Compound & Symmetry & Method & Remark & Excess enthalpy over a mechanical mixture of F$\bar{4}$3m BeTe and F$\bar{4}$3m BeS [meV atom⁻¹] \\
\hline
Be$_{2}$TeS & P$\bar{4}$m2 & AM05 & doubtful: it includes the strain energy of another functional's geometry & 98.96 \\